First-principles data

At the r2SCAN level, orthorhombic BaYNi₁₀ (space group No. 47) shows a bulk resistivity times mean free path along the axis where the product is largest of 15.9 ×10⁻¹⁶ Ω m² and a transport spin polarization of 13 %.
At the r2SCAN level, tetragonal YGa₆ (space group No. 125) shows a density of 6.38 g/cm³.